Simulation summary

Nb₃HfC₂P₂ (space group #156); r2SCAN meta-GGA; enthalpy of formation: -1.02 eV per atom
PbSiCl6 (space group Fm-3m); DFT-LDA; enthalpy of formation: -1.13 eV per atom
Sn3HfO8 (space group C222); HSE06 hybrid DFT (remark: doubtful: two programs disagree under PBEsol); hole conductivity effective mass (directional harmonic mean): 2.381 mₑ
ZnMo₂O₄ (space group #227), -1.5% uniaxial deformation along [110]; r2SCAN meta-GGA; near-Fermi-level density of states (DOS, window half-width ≈ 0.4 eV): 0.494 states/eV per atom; total energy per atom referenced to zero strain: 0.791 meV/atom; uniaxial stress (tension positive): -1.421 GPa
ZnAlSbSe (space group R3m); MACE-MPA-0 (machine-learned potential); c44: 19.59 GPa; Poisson's ratio (Voigt–Reuss–Hill average): 0.302; polycrystalline longitudinal sound velocity: 4.173 km s⁻¹; shear sound speed (polycrystalline): 2.221 km s⁻¹; Debye temperature (elastic): 246.2 K
Al7P6Sb (space group Cm), +0.75% uniaxial strain along [010]; BEEF-vdW; electron band mass: 0.35 mₑ
CuPt₄CoRu₂ (space group #123); DFT (PBEsol) (remark: doubtful); spin-orbit-induced magnetic anisotropy energy (positive for an easy axis): -0.228 meV/atom; magnetocrystalline anisotropy energy density (positive for an easy axis): -2.667 MJ/m³
In₂Ti₅ (space group #12), -3% uniaxial deformation along [001]; r2SCAN meta-GGA; largest Ti–ligand distance in the first coordination shell: 3.203 angstrom; ⟨ε⊥⟩: 1.121 %
Pd₇Ta₆ (space group #166), fixed Ta₆Ni₇ cell; PET-OMat-S (machine-learned potential); bulk modulus B0: 434 GPa
double perovskite NbLa₂LiO₆, +2.4% biaxial strain parallel to (001); SevenNet-0 (machine-learned potential); total energy per atom referenced to zero strain: 6.450 meV/atom; ⟨σ∥⟩ (tension positive): 3.075 GPa
PtAu4 (space group Immm); MS0 (remark: doubtful: it includes the strain energy of another functional's geometry); enthalpy of formation: 0.05 eV per atom
In₄Ni₄Co₄Zr₃Hf (space group #215); DFT (PBEsol); volume: 14.9 Å³/atom
CsYMnCl6 (space group P-31c); PET-OMat-S (machine-learned potential); volume: 34.9 Å³/atom
Y₄CSeS (space group #74); r2SCAN meta-GGA; volume: 23.8 Å³/atom
CdTl₂GeO₄ (space group #82), fixed K₂CdGeO₄ cell; HSE06 hybrid DFT; computed minimum direct band gap: 3.076 eV
TlBa₂PCl₂ (space group #187), -0.75% uniaxial deformation along [11̄00]; GW (G0W0@LDA); computed minimum direct band gap: 1.420 eV
SrV10O15 (space group Cmce), +1% uniaxial strain along [010]; r2SCAN meta-GGA; total energy per atom referenced to zero strain: -49.02 meV/atom
CaAgTe2 (space group P4/mmm), on the lattice of CaAgSe2; BLYP; near-Fermi-level density of states (DOS, window half-width ≈ 0.2 eV): 0.405 states/eV per atom; mean Fermi speed: 5.967 10⁵ m/s
C₂HgN₂ (space group #122); rVV10; hole conductivity effective mass (directional harmonic mean): 2.493 mₑ
C₄H₁₀Se (space group #4), pressure: 1 GPa; HSE06+D3(BJ); computed minimum direct band gap: 4.633 eV; hole conductivity effective mass (directional harmonic mean): 3.235 mₑ
AlCuMg₂Te₄ (space group #121); DFT (PBEsol); c13: 38.23 GPa; c33: 62.89 GPa; c44: 19.87 GPa; Poisson's ratio (Voigt–Reuss–Hill average): 0.341; polycrystalline longitudinal sound velocity: 3.855 km s⁻¹; shear sound speed (polycrystalline): 1.893 km s⁻¹
AlAu₃Mn (space group #11); SevenNet-0 (machine-learned potential); volume: 16.7 Å³/atom
NbScSr₂O₆ (space group #127); DFT-LDA (remark: doubtful: it includes the strain energy of another functional's geometry); enthalpy of formation: -3.60 eV per atom
Al₃Pt₇ (space group #12); MACE-MPA-0 (machine-learned potential); volume: 15.0 Å³/atom